{"compound": "Ni3Au2Ga2", "space_group": "R-3m", "method": "optB88-vdW", "electronic DOS in a window of about ±0.2 eV centered on the Fermi energy [states/eV per atom]": 0.540}
{"compound": "Au5Ba", "space_group": "P6/mmm", "method": "DFT (LDA)", "remark": "doubtful", "electronic DOS in a window of about ±0.2 eV centered on the Fermi energy [states/eV per atom]": 0.436}
{"compound": "C40 niobium disilicide", "system": "+3% equibiaxial strain in (10-10)", "method": "DFT-PBEsol", "electronic DOS in a window of about ±0.2 eV centered on the Fermi energy [states/eV per atom]": 0.427, "total energy per atom referenced to zero strain [meV per atom]": 35.10, "average in-plane normal stress (+ tensile, − compressive) [GPa]": 12.45}
{"compound": "HfGe2", "space_group": "Cmcm", "system": "+2% uniaxial strain along [001]", "method": "DFT-PBEsol", "electronic DOS in a window of about ±0.2 eV centered on the Fermi energy [states/eV per atom]": 0.284, "total energy per atom referenced to zero strain [meV per atom]": 3.528, "uniaxial stress (+ tensile, − compressive) [GPa]": 3.217}
{"compound": "AsBa2Cu2P", "space_group": "P-6m2", "system": "+3% equibiaxial strain in (10-10)", "method": "hybrid DFT (HSE06)", "electronic DOS in a window of about ±0.2 eV centered on the Fermi energy [states/eV per atom]": 0.049}
{"compound": "Fe2PbSi", "space_group": "P4/mmm", "method": "WC", "electronic DOS in a window of about ±0.2 eV centered on the Fermi energy [states/eV per atom]": 0.779, "mean carrier speed at the Fermi energy [10⁵ m/s]": 3.158, "spin polarization near EF [%]": -41.91, "maximum spin magnetic moment on a single atom [μ_B]": 1.702}
{"compound": "YScAu2Si2", "space_group": "P3m1", "method": "DFT-PBEsol", "remark": "doubtful: the average over energy may be far from the value at the Fermi level itself, and can even change the other way", "electronic DOS in a window of about ±0.2 eV centered on the Fermi energy [states/eV per atom]": 0.367}
{"compound": "Co2WSi2", "space_group": "I4/mmm", "method": "PBEsol+SOC", "electronic DOS in a window of about ±0.2 eV centered on the Fermi energy [states/eV per atom]": 0.760}
{"compound": "Sc2Zr3N4", "space_group": "P-3m1", "method": "vdW-DF3-opt1", "remark": "doubtful", "electronic DOS in a window of about ±0.2 eV centered on the Fermi energy [states/eV per atom]": 0.406}
{"compound": "PdCd", "space_group": "Pm-3m", "system": "on the lattice of PdIn", "method": "MVS", "electronic DOS in a window of about ±0.2 eV centered on the Fermi energy [states/eV per atom]": 0.392}
{"compound": "ZnY2Pd3", "space_group": "P4/mmm", "system": "on the lattice of MgY2Pd3", "method": "DFT-PBEsol", "remark": "doubtful: the k-mesh, or the interpolation on it, may be too coarse", "electronic DOS in a window of about ±0.2 eV centered on the Fermi energy [states/eV per atom]": 0.546}
{"compound": "InMgRbTe2", "space_group": "Cmme", "system": "in the RbMgAuTe2 lattice", "method": "DFT (LDA)", "electronic DOS in a window of about ±0.2 eV centered on the Fermi energy [states/eV per atom]": 0.457}
{"compound": "UFeS3", "space_group": "Cmcm", "system": "+0.8% uniaxial strain along [001]", "method": "PBEsol+SOC", "electronic DOS in a window of about ±0.2 eV centered on the Fermi energy [states/eV per atom]": 1.368, "maximum spin magnetic moment on a single atom [μ_B]": 1.506, "largest orbital moment magnitude on any atom [μ_B]": 1.791}
{"compound": "Co2Ge2Ni", "space_group": "P4/mbm", "system": "under 20 GPa", "method": "DFT (LDA)", "electronic DOS in a window of about ±0.2 eV centered on the Fermi energy [states/eV per atom]": 0.623}
{"compound": "AlNb2Ru5", "space_group": "Pmmm", "method": "DFT-PBEsol", "electronic DOS in a window of about ±0.2 eV centered on the Fermi energy [states/eV per atom]": 0.891}
{"compound": "PdSc2Zr", "space_group": "P4/mmm", "method": "vdW-DF-cx", "electronic DOS in a window of about ±0.2 eV centered on the Fermi energy [states/eV per atom]": 1.108, "mean carrier speed at the Fermi energy [10⁵ m/s]": 3.051, "GH [GPa]": 45.71, "Young's modulus (Voigt–Reuss–Hill average) [GPa]": 118.2, "c11 [GPa]": 163.5, "c12 [GPa]": 63.84}
{"compound": "Co2Pt2Ni3", "space_group": "Cmmm", "method": "DFT-PBEsol", "electronic DOS in a window of about ±0.2 eV centered on the Fermi energy [states/eV per atom]": 1.263, "spin polarization near EF [%]": -69.99, "maximum spin magnetic moment on a single atom [μ_B]": 1.789}
{"compound": "AlBiS2", "space_group": "P2/c", "method": "DFT (LDA)", "electronic DOS in a window of about ±0.2 eV centered on the Fermi energy [states/eV per atom]": 0.125}
{"compound": "A15 V3Au", "space_group": "Pm-3n", "system": "+1% uniaxial strain along [110]", "method": "DFT (r2SCAN)", "electronic DOS in a window of about ±0.2 eV centered on the Fermi energy [states/eV per atom]": 1.595, "total energy per atom referenced to zero strain [meV per atom]": 0.741, "uniaxial stress (+ tensile, − compressive) [GPa]": 1.783}
{"compound": "SrMn2Te3", "space_group": "P-3m1", "method": "optB88-vdW", "remark": "not the ground state", "electronic DOS in a window of about ±0.2 eV centered on the Fermi energy [states/eV per atom]": 0.148, "spin polarization near EF [%]": 6.60, "maximum spin magnetic moment on a single atom [μ_B]": 4.605}
{"compound": "Mo5Nb2", "space_group": "I4/mmm", "method": "DFT (r2SCAN)", "electronic DOS in a window of about ±0.2 eV centered on the Fermi energy [states/eV per atom]": 0.508}
{"compound": "Ni3Ti5", "space_group": "Im-3m", "method": "LDA+SOC", "electronic DOS in a window of about ±0.2 eV centered on the Fermi energy [states/eV per atom]": 1.697}
{"compound": "RhV", "space_group": "Pmma", "system": "in the NbRh lattice", "method": "AM05", "electronic DOS in a window of about ±0.2 eV centered on the Fermi energy [states/eV per atom]": 1.406, "mean carrier speed at the Fermi energy [10⁵ m/s]": 2.918, "spin polarization near EF [%]": -2.36, "maximum spin magnetic moment on a single atom [μ_B]": 0.724}
{"compound": "Al4CeGa2Ir", "space_group": "P4/mmm", "method": "vdW-DF2", "electronic DOS in a window of about ±0.2 eV centered on the Fermi energy [states/eV per atom]": 1.217}